Calculated properties

wurtzite AlN with Be on 12.5% of the cation sites and Zr on 12.5% of the cation sites, stress-free, one quasi-random Al36Be6Zr6N48 cell, single domain by DFT-LDA (remark: not checked against measurements; linear only in small strains) → elastic constant C11 336 GPa, elastic constant C12 150 GPa, elastic constant C13 131 GPa, elastic constant C33 277 GPa, elastic constant C44 104 GPa
Si, substitutional Ga impurity paired with a substitutional Ga impurity, charge -1, spin 1/2, about D3d symmetry, nucleus: Si with 4 Si at 2.36 Å, 4.39 Å from the atom with the most spin, mean of 6 alike by PBEsol on HSE06 geometries (remark: the isotropic part lacks core polarization) → isotropic ²⁹Si hyperfine coupling a 1.40 MHz, axial ²⁹Si hyperfine coupling b (A∥ = a + 2b) -0.32 MHz
the gas-phase reaction CrO2(NEt2)2 → CrO2(NEt2) + NEt2 by r²SCAN-D4//PBE0-D3(BJ) (remark: not checked against measurements) → bond dissociation enthalpy at 298 K 247.2 kJ/mol
excess La atom in non-crystalline Al2O3, net charge +1, mean of per-cell minimum-energy sites by r²SCAN (remark: a learned potential made the glass; charge or spin leaves the guest in some cells) → Bader charge of La 2.18 e, net spin moment 0 μB
amorphous multicomponent oxide with In, Ga and Zn cations in a mole ratio of 2:1:2, Zn atom (neighbours O at 1.83, 1.85 and 1.97 Å; nearest metal Zn at 2.66 Å; 2.31 Å from the defect) at an O vacancy (charge +1; the missing O was bonded to 1 In and 3 Zn; nearest metals In at 2.2 Å, Zn at 2.2 Å, Zn at 2.3 Å, Zn at 2.5 Å and Zn at 3.7 Å) by HSE06 on r²SCAN geometries (remark: not checked against measurements; a learned potential made the glass; it may ionize in a larger cell; the isotropic part lacks core polarization; this form is never the stable one in HSE06) → isotropic ⁶⁷Zn hyperfine coupling 3.5 MHz, principal ⁶⁷Zn hyperfine value (smallest in size) 1.8 MHz, principal ⁶⁷Zn hyperfine value (middle in size) 3.2 MHz, principal ⁶⁷Zn hyperfine value (largest in size) 5.6 MHz
the gas-phase reaction SnFCl3 → SnFCl2 + Cl by a collision-limit estimate on r²SCAN-D4//PBE0-D3(BJ) (remark: not checked against measurements) → log10 of an upper bound on the high-pressure rate constant in s⁻¹ (200 °C) -20.2, log10 of an upper bound on the high-pressure rate constant in s⁻¹ (300 °C) -13.6, log10 of an upper bound on the high-pressure rate constant in s⁻¹ (400 °C) -9.0
low-density non-crystalline InGaZnO4 (mass density 5.24 g/cm³), In atom (bonded to 5 O; 3.57 Å from the defect) at an O vacancy holding one H (charge +1; as H on metal; the missing O was bonded to 2 In and 2 Zn; nearest metals In at 2.2 Å, Zn at 2.3 Å, Zn at 3.2 Å, In at 3.3 Å and Ga at 3.5 Å) by r²SCAN (remark: not checked against measurements; a learned potential made the glass; includes a lasting rearrangement of the glass; without the cell's charged background, about 0.2 eV higher per unit of positive charge; with the core hole its sign may differ) → initial-state In 1s binding-energy shift (relative to its element's mean in the defect-free film) 0.03 eV, initial-state In 1s binding-energy shift (relative to the same atom without the defect) 0.19 eV
gas-phase dissociative ionization e⁻ + MoMeF3 → MoF3 + CH3⁺ + 2 e⁻ by r²SCAN-D4//ωB97X-D3(BJ) (remark: not checked against measurements) → thermochemical threshold energy at 0 K 12.42 eV
a free-standing (101) film of 6 cation layers cut from polar orthorhombic (Pca21) HfO2, polar axis c, with 3 H2O taken up on each face and 1 × (H⁺ taken off on the positive face and H⁺ added on the negative face) per 36 Å² cell by r²SCAN+rVV10 (remark: not checked against measurements) → mean bond length of O bound to 2 cations (at the polarization's positive face) 2.00 Å, mean Bader charge of O bound to 2 cations (at the polarization's positive face) -1.28 e, mean bond length of O bound to 3 cations (at the polarization's positive face) 2.10 Å, mean Bader charge of O bound to 3 cations (at the polarization's positive face) -1.32 e, mean bond length of OH bound to 1 cation (at the polarization's positive face) 2.08 Å, mean Bader charge of OH bound to 1 cation (at the polarization's positive face) -0.70 e
RhCl* → Rh* + Cl* on the Si-terminated (011) facet of RhSi (MnP structure type, axes b < a < c) by rev-vdW-DF2 → Rh-Cl distance in the transition state (breaking bond) 2.38 Å, magnitude of the transition state's imaginary frequency (rigid slab) 53 cm-1, net Bader charge on the adsorbate in the transition state -0.88 e, zero-point correction to the forward barrier -0.01 eV
amorphous Al2O3 capacitor with TiN(001) electrodes and 5.2 excess O atoms per nm², O atom (bonded to 3 Al at 1.75 to 1.97 Å; 5.5 Å into the amorphous Al2O3 from the electrode's outer plane) in a stack by LAK ΔSCF on r²SCAN geometries (remark: atoms' shifts narrowly missed their lab check; one small model of the interface; the stack has a lower, rebuilt form; the oxide's binding energies are probably too high) → core-level O 1s binding energy (from the Fermi level, calibrated to one measured line) 531.59 eV
aqueous cleavage of the Si-O bond of Si(CH=CH2)(OH)2-OSiH3 (a cluster model of a low-k film or a silane's monolayer) by water, associative mechanism, in pure water, 3 extra water molecules treated explicitly by r²SCAN-D4/SMD//B3LYP-D4 (remark: this method missed its lab check) → Gibbs energy barrier at 25 °C (largest rise from the reactants or any minimum reached first) 84.5 kJ/mol, log10 of the Eyring rate per bond in s⁻¹ (25 °C, in pure water) -2.0